DFT results

When AlWO5 (Pc, No. 7) is calculated with HSE06+D3, the formation energy per atom is -2.25 eV atom⁻¹.
When Bi4PoTe4Se (P2/m) is calculated with rev-vdW-DF2, the formation energy per atom is -0.22 eV atom⁻¹.
When Mn2InTiTe5 (P3) is calculated with r2SCAN+rVV10, the formation energy per atom is -0.59 eV atom⁻¹.
When Ge2Sb (R-3m, No. 166) is calculated with r²SCAN, the formation energy per atom is 0.06 eV atom⁻¹.
We ran r2SCAN+U+rVV10 on Sr3Co2O5Br2 (Imm2, No. 44) and found that its formation energy per atom is -2.19 eV atom⁻¹.
When SrZr3CS5 (P2_1/c, No. 14) is calculated with r²SCAN, the formation energy per atom is -1.80 eV atom⁻¹.
When Au2SbI (C2/m) is calculated with r²SCAN, the formation energy per atom is -0.08 eV atom⁻¹.
We ran r2SCAN+U on Y3NiO6 (P21/c) and found that its formation energy per atom is -3.15 eV atom⁻¹.
When AlCr2Te4 (P-3m1, No. 164) is calculated with r²SCAN, the formation energy per atom is -0.47 eV atom⁻¹.
When Mg11CoMo12O48 (C2, No. 5) is calculated with r2SCAN+U, the formation energy per atom is -2.26 eV atom⁻¹.
When Nb8Fe7IrSb8 (R3m, No. 160) is calculated with r²SCAN, the formation energy per atom is -0.10 eV atom⁻¹.
We ran r²SCAN on BaRe4O12 (Im-3m, No. 229) and found that its formation energy per atom is -1.92 eV atom⁻¹.
We ran r²SCAN on Ca5GeP2 (Pnma) and found that its formation energy per atom is -1.08 eV atom⁻¹.
We ran r²SCAN on Nd2Tb4O8(O2) (P-1) and found that its formation energy per atom is -3.52 eV atom⁻¹.
We ran r2SCAN+rVV10 on Ag3Ga2P3 (P1) and found that its formation energy per atom is -0.20 eV atom⁻¹.
We ran r2SCAN+rVV10 on CuSn3As5 (P1, No. 1) and found that its formation energy per atom is -0.06 eV atom⁻¹.